crystal; symmetry; case; functional; remark; result
Ca2Fe2Ge2N(010) surface; #12; 5.9 Å film; r2SCAN; -; surface energy γ 1.27 J m⁻²
Hf3AlC; #63; S atom occupying a C lattice site, 1 in 6; PBEsol; -; average DOS within approximately ±0.4 eV of the Fermi level 0.569 states/eV per atom
SrTiSn3; P63/mmc; V substituting for Ti, 1 in 6; HSE06; -; average DOS within approximately ±0.4 eV of the Fermi level 0.385 states/eV per atom
Ti2Ag; #139; Ta atom occupying an Ag lattice site, 1 in 9; PBEsol; -; average DOS within approximately ±0.4 eV of the Fermi level 0.842 states/eV per atom
ordered MgSe0.8Te0.2(100) surface; #119; 6.4 Å film; HSE12s; -; computed band gap 2.85 eV
NbRh2Cu; #123; -; PBEsol; -; average DOS within approximately ±0.4 eV of the Fermi level 0.333 states/eV per atom
Mg3WO6(001) surface; #14; 11.3 Å film; PBEsol; -; surface energy γ 1.24 J m⁻²
LaIr2Al2; -; slab cut parallel to the (100) plane, about 8 Å thick (on the ordered crystal's own axes), with Cd for the outermost Al; HSE06; -; vacuum work function 3.91 eV
Ga5P4Sb; Cm; neutral Sb-on-P antisite (site 4 of 4), 30-atom cell, from the pure elements; LDA; doubtful: it includes the strain energy of another functional's geometry; formation energy 0.53 eV
zinc-blende SiGe; F-43m; Ni substituting for Si, 1 in 27; r2SCAN+rVV10; doubtful; substitution energy E_sub 1.07 eV
NiPt3Si8; #221; -; MACE-MPA-0 (machine-learned potential); -; "isotropic aggregate V_S 1.939 km/s; elastic-constant Debye temperature T_D 261.1 K"
ScSb3Se6; #1; neutral Se-on-Sb antisite (site 2 of 3), 30-atom cell, from the pure elements; LDA; doubtful: it includes the strain energy of another functional's geometry; formation energy 1.66 eV
MgAg3; -; slab cut parallel to the (0001) plane, about 7 Å thick, with Cu for the outermost Ag; WC; -; computed band gap 0.00 eV
Ag2SiS3; #36; -; HSE06; -; formation energy per atom -0.47 eV per atom
La6AlTe2; P-62m; (10-10) surface, 7.5 Å film; HISS; doubtful: it includes the strain energy of another functional's geometry; surface energy γ 0.66 J m⁻²
RbInMo2O8; #164; F atom occupying an O lattice site (1-fold site), 1 in 24; DD-PBE0; doubtful: differences from other cells or methods may come from unequal k-meshes, smearings or other settings; maximum spin magnetic moment on a single atom 0.471 μB
Pd2CuAl3(101) surface; #123; 8.6 Å film; rev-vdW-DF2; -; average DOS within approximately ±0.2 eV of the Fermi level 0.423 states/eV per atom
Mo5Pt4; I4/mmm; (110) surface, 5.9 Å film; HISS; -; computed band gap 0.00 eV
Sr3Ti2RuO9; #65; vanadium atom occupying a Ti lattice site, 1 in 4; MS1; doubtful: it includes the strain energy of another functional's geometry; substitution energy E_sub 1.92 eV
In4Al4As5PSb2; P1; -; r2SCAN; -; average electron effective mass 0.09 m_e
hexagonal WSi2; P6222; Ti substituting for Si, 1 in 18; r2SCAN; -; "a 4.607 Å; c-axis lattice parameter 6.628 Å; average distance from the dopant site to its 10 nearest neighbors 2.654 Å; ΔV_atom/V_atom 1.491 %"
Co5NiS8; #216; Cu atom occupying a Ni lattice site, 1 in 4; r2SCAN+rVV10; -; average DOS within approximately ±0.4 eV of the Fermi level 0.564 states/eV per atom
VSnPt2Se8; P2/m; Bi substituting for Sn, 1 in 4; r2SCAN+rVV10; doubtful: the cells may differ in a second way, such as a distortion that only some of them made, so their differences needn't come from the stated change; "average DOS within approximately ±0.4 eV of the Fermi level 0.307 states/eV per atom; spin polarization P close to the Fermi level 42.73 %; net spin magnetisation per cell 4.912 μB; maximum spin magnetic moment on a single atom 1.528 μB"
Sn2Ge6S4TeSe3; Cm; -; PET-OMat-S (machine-learned potential); -; bulk modulus B 33 GPa
fluorite-type AuAl2; -; -; LDA; -; average DOS within approximately ±0.4 eV of the Fermi level 0.292 states/eV per atom
AuIn8Bi2; -; slab cut parallel to the (100) plane, about 8 Å thick (on the ordered crystal's own axes), with Ag for the outermost In; LDA; -; vacuum work function 4.34 eV
Au3AgZn4(11-20) surface; #166; 11.0 Å film; r2SCAN; -; "mean distance to the closest neighbouring atom 2.665 Å; vertical distance between the film's topmost and bottommost nuclei 9.119 Å; min. internuclear distance 2.625 Å"
BeCd4SSe4(11-20) surface; #160; 8.2 Å film; HSE06; -; ionization energy 6.35 eV
CaTaNO2; #140; -; r2SCAN; -; directionally averaged hole effective mass (harmonic mean) 0.395 m_e
CuSO4; #112; neutral native O interstitial, 24-atom cell, from the pure elements; MACE-MPA-0 (machine-learned potential); doubtful: it relaxed to a cell whose proportions differ from the given one's by over 8%; formation energy 1.49 eV
Y4HfRh5(110) surface; #123; 9.4 Å film; MACE-MPA-0 (machine-learned potential); -; surface energy γ 1.13 J m⁻²
Pd5Au2Al; #139; neutral missing Pd atom (next to 4 Al and 8 Pd), 32-atom cell; r2SCAN; -; average DOS within approximately ±0.4 eV of the Fermi level 0.582 states/eV per atom